DFT results

Formula; Case; Functional; Result
clean InP(110) with adsorbed Mo(CO)₆; 0.68 intact molecules per nm²; r2SCAN+rVV10; "d_min(O_ads-In_surf) 2.71 Å; largest Mo-C bond length change, adsorbed minus free molecule -0.024 Å"
acetic acid adsorbed on fluorinated bixbyite In2O3(111), with 3.4 bridging F per nm²; 0.56 intact molecules per nm²; r2SCAN+rVV10; "d_min(O_ads-In_surf) 2.20 Å; H-bond distance (shortest), adsorbate O-H donor, H···O acceptor 1.36 Å; largest O-H bond length change, adsorbed minus free molecule 0.130 Å; largest C-O bond length change, adsorbed minus free molecule -0.070 Å; largest adsorption-induced change in C-C bond length -0.007 Å"